Computed values

crystal & space group & functional & calculated density [g cm⁻³] & formation energy ΔE$_{cp}$ relative to the most competing phases [meV/atom] & cohesive energy E$_c$ [eV atom⁻¹] & density of states at the Fermi level [per eV per atom] \\
\hline
hexagonal AsBaPt & P6$_3$/mmc & r²SCAN & 8.66 & 26 & 4.66 & 0.78 \\